First-principles data

Boltzmann equation in r²SCAN+U+rVV10 gives calcite-type VBO3 in R-3c (remark: without scattering by spins) a κ_lat along the lowest-conductivity axis (T = 300 K, BTE, r²SCAN+U) of 33.17 W m-1 K-1, a κ_lat anisotropy ratio (max/min) at 300 K from BTE calculations using r2SCAN with a Hubbard U correction of 1.04, an orientation-averaged phonon thermal conductivity at T = 300 K from r²SCAN+U Boltzmann transport calculations of 33.99 W m-1 K-1 and an average κ_lat (r2SCAN+U+vdW, 300 K, grain size 50 nm) of 16.90 W m-1 K-1.

Boltzmann equation in r²SCAN+U+rVV10 predicts that MoO(PO₄) in No. 85 (remark: without scattering by spins) has a κ_lat along the lowest-conductivity axis (T = 300 K, BTE, r²SCAN+U) of 5.72 W m-1 K-1, a κ_lat anisotropy ratio (max/min) at 300 K from BTE calculations using r2SCAN with a Hubbard U correction of 2.29, an orientation-averaged phonon thermal conductivity at T = 300 K from r²SCAN+U Boltzmann transport calculations of 10.64 W m-1 K-1 and an average κ_lat (r2SCAN+U+vdW, 300 K, grain size 20 nm) of 3.94 W m-1 K-1.